First-principles data

r2SCAN meta-GGA predicts that C on Si's site near Si on Ti's site in Si₃Ti₅ (P6₃/mcm) (one Ti(4d) atom replaced) (remark: probably only metastable against splitting into two defects) has a point-defect relaxation volume from a 192-site supercell calculation of -13.4 Å³ and a d_min(defect–Ti) of 2.13 Å.

DD-RSH-CAM predicts that a vanadium atom occupying a Si lattice site in CN₄Si₂ (Aea2) (remark: this method missed its lab check on levels) has a zero-phonon line (ZPL) for electron capture at q = 0 of 4.49 eV, a lattice relaxation energy for electron capture by the 0 charge state of 1.04 eV, an average phonon energy ⟨ħω⟩ for electron trapping at a defect of charge 0 of 128 meV, a lower-bound Huang-Rhys factor for capture of an electron by the defect with charge 0 of 8.1, a classical energy barrier to non-radiative electron capture by the defect in charge state 0 of 2.87 eV and an emission maximum assuming radiative electron capture by a center of charge 0 of 3.45 eV.

HSE06 hybrid DFT predicts that the (Mg_Al–C_Al) defect complex in alpha-Al₂O₃ (R3̄c) (charge +2, spin 1, about C1 symmetry, nucleus: Al with 6 O at 1.79 to 2.01 Å, 3.3 Å from the atom with the most spin) (remark: the isotropic part lacks core polarization) has a smallest-magnitude principal component of A(²⁷Al) of -12.6 MHz, a principal ²⁷Al hyperfine coupling of second-largest magnitude of -14.2 MHz and a largest-magnitude principal value of the ²⁷Al hyperfine tensor of -14.8 MHz.

r2SCAN molecular dynamics predicts that one impact of a neutral 25 eV Xe atom on clean (110) surface of molybdenum (projectile launched perpendicular to the surface, aimed to miss top-layer molybdenum by 0.87 Å and molybdenum 2.1 Å deep by 0.84 Å, 0 K substrate, depths taken from the highest host atom, negative above it) (remark: one trajectory, not a mean) has an Ek(projectile) at t = 60.9 fs of 5.55 eV, an Ek(projectile) at t = 104.4 fs of 0.26 eV, an Ek(projectile) at t = 187.6 fs of 1.13 eV, an Ek(projectile) at t = 271.6 fs of 1.63 eV, an Ek(projectile) at t = 349.6 fs of 1.95 eV and an Ek(projectile) at t = 421.6 fs of 1.92 eV.